Simulation summary

pristine palladium (111) substrate, surface Pd atom (bonded to 9 Pd, and to C of the adsorbate; 0.2 Å above the adsorbate-free surface's top heavy atom; one of 2 alike) beside reacted InMe3 (split into CH3In (on Pd) and 2 × CH3 (on Pd)), coverage 0.95 × 10¹⁴ cm⁻² by RPBE ΔSCF on r²SCAN+rVV10 geometries (remark: its lab check passed, but had no case like this; other products may be lower) => core-level Pd 3d5/2 binding energy (from the Fermi level, calibrated to one measured line) 335.79 eV, core-level Pd 3d5/2 binding-energy shift (relative to the substrate's own line) 0.71 eV